Simulation summary

- MnSr2S4 in I4/mmm, no. 139: PW91 (remark: doubtful: it includes the strain energy of another functional's geometry) ΔEf -1.36 eV atom⁻¹
- SbBN2 in R3m, no. 160: DFT-r2SCAN ΔEf 0.38 eV atom⁻¹
- MoSi2-type AlAu2: PET-OMat-S (machine-learned potential) ΔEf -0.32 eV atom⁻¹; vs expt.: AlAu2 (γ): formation enthalpy -0.3617 eV/atom
- VBiSi2S2 in P4mm, no. 99: DFT-PBE ΔEf -0.08 eV atom⁻¹